With PBE0-D3(BJ)/SMD//B3LYP-D4, we obtain for Ge–O hydrolysis (cluster: Ge(OGeH3)(OH)2-OGeH3, model for: GeO2, reagent and solvent: water) (competing associative path, not the lowest found, 3 extra explicit waters, pure water) (remark: this method missed its lab check) a free energy of activation ΔG_act (25 °C, max. rise from reactants or any prior minimum) of 62.7 kJ mol⁻¹. Calculations on the aqueous cleavage of the Ge-Ge bond of GeH(OH)2-GeH3 (a cluster model of germanium) by HF (3 further explicit waters, etchant at 1 mol/L, an alternative to the lowest path found, direct path with no adduct) with ωB97M-V/C-PCM//B3LYP-D4 (remark: this method missed its lab check; ωB97M-V's barriers for Ge and SiGe are far above those from measured etch rates) yield a free energy of activation ΔG_act (25 °C, max. rise from reactants or any prior minimum) of 148.3 kJ mol⁻¹. Calculations on silicon–carbon bond cleavage by HF under aqueous conditions for SiC or SiCO modeled as the cluster Si(OH)3-CH2CH2SiH3 (3 further explicit waters, etchant at 1 mol/L, a second alternative to the lowest path found, dissociative path) with ωB97M-V/SMD//B3LYP-D4 (remark: this method missed its lab check) yield a free energy of activation ΔG_act (25 °C, max. rise from reactants or any prior minimum) of 181.0 kJ mol⁻¹. Calculations on the aqueous cleavage of the Si-O bond of SiH2(OH)-OSiH3 (a cluster model of hydrogen silsesquioxane) by water (helped by H3PO4) (1 M etchant, 3 more waters treated explicitly, associative channel) with LC-ωPBE-D3(BJ)/SMD//B3LYP-D4 (remark: this method missed its lab check) yield a free energy of activation ΔG_act (25 °C, max. rise from reactants or any prior minimum) of 69.3 kJ mol⁻¹ and a per-bond log10 TST rate (rate in s⁻¹) for 1 M etchant at T = 25 °C of 0.7.